Calculated properties

Formula; Symmetry; System; experimental value; Theory; Remark; γ_surf [J/m2]
monoclinic GeSiN₂O (010) surface; No. 8; slab thickness = 4.5 Å; -; SevenNet-l3i5+D3(BJ) (machine-learned potential); -; 2.28
tetragonal AlCu (110) surface; No. 123; slab thickness = 3.9 Å; -; EAM (force field); -; 1.46
wurtzite GaSb (11-20) surface; No. 186; slab thickness = 4.3 Å; -; PET-OMat-S+D3(BJ) (machine-learned potential); -; 0.57
Ir3Pt; P63/mmc; (0001) surface, 9.0 Å film; -; rVV10; doubtful: it includes the strain energy of another functional's geometry; 1.87
Li2HOI; Pnma; (001) surface, 6.5 Å film; -; MACE-MPA-0 (machine-learned potential); -; 0.20
Si3C2Ge; I-4m2; (100) surface, 6.6 Å film; -; PBE+D3(BJ); doubtful: it includes the strain energy of another functional's geometry; 1.56
rhombohedral SnGeSeTe (11-20) surface; No. 160; slab thickness = 19.1 Å; -; PBEsol; doubtful: it includes the strain energy of another functional's geometry; 0.38
orthorhombic TaNbAsP (010) surface; No. 44; slab thickness = 5.2 Å; -; PET-OMAD-S (machine-learned potential); -; 2.66
ZrGeO4; Cmmm; (010) surface, 10.1 Å film; -; PBE; -; 1.09
tetragonal ThCu₂Si₂ (100) surface; No. 129; slab thickness = 8.2 Å; -; r2SCAN+SOC; doubtful: it includes the strain energy of another functional's geometry; 1.52
Al3Sb2As; P3m1; (11-20) surface, 6.4 Å film; -; PBE; -; 0.57
cubic TiC (110) surface; -; slab thickness = 7.6 Å; TiC (Fm-3m): mean surface energy 1.19 J/m² (face); MACE-MPA-0 (machine-learned potential); -; 3.47
fcc Ni (111) surface; -; slab thickness = 10.2 Å; Ni (Fm-3m): mean surface energy 1.81 J/m² (solid-vapor, at the melting point); MEAM (force field); -; 1.60
hcp Hf (10-10) surface; No. 194; slab thickness = 16.4 Å; -; PBEsol; -; 2.03
orthorhombic PtPdGeSi (010) surface; No. 26; slab thickness = 6.1 Å; -; r2SCAN+SOC; doubtful: it includes the strain energy of another functional's geometry; 1.62
rhombohedral BiInAsSb (11-20) surface; No. 160; slab thickness = 8.2 Å; -; LDA; doubtful: it includes the strain energy of another functional's geometry; 0.49